First-principles data

r²SCAN gives Al₅InAs₃Sb₃ [P3m1, no. 156] (remark: without LO-TO splitting) a highest Γ-point phonon frequency of 372 cm⁻¹. PET-OMAD-S (machine-learned potential) predicts that ordered ZrTaSi₀.₅Ge₀.₅ [Imma, no. 74] (+1% (001) biaxial strain) (remark: without LO-TO splitting) has a highest Γ-point phonon frequency of 338 cm⁻¹.